Simulation summary

We ran PW91+SOC on PtAg₂ [No. 164] and found that its density of states within about 0.2 eV of the Fermi energy is 0.370 states/eV per atom and its mean Fermi velocity ⟨v_F⟩ is 8.070 10⁵ m/s.